Q: What does optB88-vdW//rev-vdW-DF2 give for NH on Mo(111) (remark: the same calculation in rev-vdW-DF2 missed its lab check)?
A: The formation energy (reference species: NH$_{3}$(g), H$_{2}$(g)) is -0.92 eV.

Q: What does r2SCAN give for interstitial O in amorphous InGaZnO4 (at a site where it rests at charge 0 as a peroxide ion, with O bonded to Ga at 1.99 Å, Zn at 2.06 Å, In at 2.30 Å, and O bonded to Zn at 1.99 Å, Zn at 2.20 Å, Fermi level at the conduction band minimum, against ½O2) (remark: a learned potential made the glass; not checked against measurements, and a related check on crystals missed; a single hole may be bound too weakly; one site in one model)?
A: The E$_{form}$, charge state -1 is -0.41 eV.

Task: estimate the rev-vdW-DF2 result for Ru(acac)2 on Ru(0001) (acac: acetylacetonate) (remark: this method missed its lab check).
Answer: reaction energy to form it from solid ruthenium and gaseous CH$_{4}$, H$_{2}$O and H$_{2}$ 8.45 eV